First-principles data

A Ni_i center in c-boron nitride (q = +2, 2 unpaired spins) was studied in r2SCAN (remark: rough, as a distortion around the defect is nearly unstable), where its k_stretch(Ni–B) for the 4 nearest B atoms equals 19.2 eV/Å² and its k_stretch(Ni–N) for the 6 nearest N atoms equals 13.7 eV/Å².